DFT results

PBEsol on HSE06 geometries predicts that the lithium–magnesium complex (Li_i–Mg_Si) in low quartz (SiO2) (charge +1, spin 1, about C2 symmetry, nucleus: Li with 4 O at 1.89 to 2.04 Å and 1 Mg at 2.58 Å, part of the defect, 4.06 Å from the atom with the most spin) (remark: the ground state is unsure) has an isotropic ⁷Li hyperfine coupling a of -0.55 MHz, an axial ⁷Li hyperfine coupling b (A∥ = a + 2b) of 0.26 MHz, a quadrupole coupling eQVzz/h of ⁷Li of -0.14 MHz and a net spin on the atom (in its Voronoi cell) of 0.001 electrons. DD-PBE0 on HSE06 geometries gives the vacancy–lithium complex (V_O–Li_Ga) in β-Ga2O3 (C2/m, #12) (charge +1, spin 1/2, on the Ga site with 4 O at a mean 1.84 Å and the O site with 3 Ga at a mean 1.91 Å, about C1 symmetry, nucleus: Li with 3 O at 1.76 to 1.87 Å, part of the defect, 1.87 Å from the atom with the most spin) an isotropic ⁷Li hyperfine coupling a of -4.02 MHz, an axial ⁷Li hyperfine coupling b (A∥ = a + 2b) of 3.25 MHz, a quadrupole coupling eQVzz/h of ⁷Li of -0.42 MHz and a net spin on the atom (in its Voronoi cell) of -0.003 electrons. DFT-HSE06 predicts that the lithium–calcium complex (Li_i–Ca_Ga) in wurtzite GaN (charge +1, spin 1/2, about Cs symmetry, nucleus: Li with 3 N at 1.95 to 2.01 Å, 5 Ga at 2.34 to 2.47 Å and 1 Ca at 2.47 Å, part of the defect, 4.57 Å from the atom with the most spin) has an isotropic ⁷Li hyperfine coupling a of -0.54 MHz, an axial ⁷Li hyperfine coupling b (A∥ = a + 2b) of 0.34 MHz, a quadrupole coupling eQVzz/h of ⁷Li of -0.17 MHz and a net spin on the atom (in its Voronoi cell) of -0.001 electrons. PBEsol on HSE06 geometries predicts that the nitrogen–lithium complex (N_O–Li_Mg) in periclase (MgO) (charge 0, spin 1, about C2v symmetry, nucleus: Li with 5 O at 1.96 to 2.16 Å and 1 N at 2.28 Å, part of the defect, 2.28 Å from the atom with the most spin) has an isotropic ⁷Li hyperfine coupling a of -0.36 MHz, an axial ⁷Li hyperfine coupling b (A∥ = a + 2b) of 2.01 MHz, a quadrupole coupling eQVzz/h of ⁷Li of 0.01 MHz and a net spin on the atom (in its Voronoi cell) of 0.016 electrons. DD-PBE0 on HSE06 geometries predicts that the lithium–germanium complex (Li_Al–Ge_Al) in wurtzite AlN (charge 0, spin 1/2, about Cs symmetry, nucleus: Li with 4 N at 1.94 to 2.33 Å, part of the defect, 2.33 Å from the atom with the most spin) has an isotropic ⁷Li hyperfine coupling a of -6.96 MHz, an axial ⁷Li hyperfine coupling b (A∥ = a + 2b) of 2.84 MHz, a quadrupole coupling eQVzz/h of ⁷Li of -0.40 MHz and a net spin on the atom (in its Voronoi cell) of 0.024 electrons. r²SCAN on HSE06 geometries gives In on Hf's site next to interstitial Li in monoclinic HfO2 (P21/c) (charge +1, spin 1/2, about C1 symmetry, nucleus: Li with 5 O at 1.84 to 2.13 Å, 1 In at 2.36 Å and 1 Hf at 2.62 Å, part of the defect, 6.38 Å from the atom with the most spin) an isotropic ⁷Li hyperfine coupling a of -0.19 MHz, an axial ⁷Li hyperfine coupling b (A∥ = a + 2b) of 0.28 MHz, a quadrupole coupling eQVzz/h of ⁷Li of -0.27 MHz and a net spin on the atom (in its Voronoi cell) of 0.000 electrons.